P2/c NiWO4(120) on P21/c TaON(100) by r2SCAN+rVV10 with HSE06 band edges → hole barrier from NiWO4 into TaON 0.0565 eV, electron barrier from TaON into NiWO4 0.866 eV